Computed values

Crystal & Case & Theory & Remark & Result \\
\hline
AlN & Tc on the Al site, charge +2, spin 1, about C3v symmetry, nucleus: Tc with 4 N at 1.89 to 1.94 Å, part of the defect and with the most spin & DD-PBE0 on HSE06 geometries & not checked against measurements & quadrupole coupling eQVzz/h of ⁹⁹Tc -1.13 MHz \\
rutile TiO$_2$ & Tc on the Ti site, charge 0, spin 3/2, about D2h symmetry, nucleus: Tc with 6 O at 1.99 to 2.00 Å, part of the defect and with the most spin & DFT-HSE06 & not checked against measurements & quadrupole coupling eQVzz/h of ⁹⁹Tc -7.31 MHz; field-gradient asymmetry η 0.78 \\